formula & symmetry & theory & remark & N(E) within ~0.2 eV of EF [states/eV per atom] \\
\hline
Lu1 O4 W1 & Cmmm & r²SCAN-L & doubtful: a missing or small moment may come from starting with too little spin, or none & 0.452 \\